Simulation summary

Crystal; Case; Method; Remark; Mean effective coordination number of Sn; Mean bond length of Sn [Å]; Mean Bader charge of Sn [e]; Mean number of cations bound to N; Mean bond length of N [Å]; Mean Bader charge of N [e]
β-Ga2O3(100) slab in vacuum (6 cation layers, bulk space group C2/m); indexed on a 12.2 × 3.0 × 5.8 Å cell, 2×1 cell, bare, doped with 1 Sn for Ga and 1 N for O per 35 Å² cell, dopants in the middle layers; r2SCAN+rVV10; not checked against measurements; 5.9; 2.068; 2.50; 4; 1.970; -1.59